Computed values

Crystal	Symmetry	Case	Functional	Near-Fermi-level density of states (DOS, window half-width ≈ 0.4 eV) [states/eV per atom]
triclinic YZr4O9	P1, No. 1	S_{O} center (site 4 of 9), 11.1% S	PBEsol	0.256